compound, symmetry, system, method, result
Y4SnAsS2, P2/m, same cell size and shape as Y4SnSbS2, PBEsol, density of states within about 0.2 eV of the Fermi level 0.366 states/eV per atom; shear modulus (Hill average) 41.12 GPa; Young's modulus (Hill average) 101.9 GPa; Poisson's ratio (Hill average) 0.239; longitudinal speed of sound in a polycrystal 4.796 km/s; transverse speed of sound in a polycrystal 2.808 km/s
Ga2S2Te, R-3m, "under biaxial strain of -3% in the (0001) plane, other dimensions fixed", r2SCAN+D3(BJ), "density of states within about 0.2 eV of the Fermi level 0.216 states/eV per atom; energy relative to the unstrained cell 23.38 meV/atom; mean in-plane stress, positive in tension -6.079 GPa"